DFT results

formula  space group  functional  remark  result
MoVC2  #164  DFT-LDA  -  N(E) within ~0.2 eV of EF 0.712 states/eV per atom; average electron speed at the Fermi level 3.184 10⁵ m/s
GaAlSb2  P3m1  GGA-PBEsol  without LO-TO splitting  highest optical phonon frequency at Γ 316 1/cm